AgCr5O8 [Pmna]
functional: PBE+U
net magnetic moment μ: 1.1 μB per atom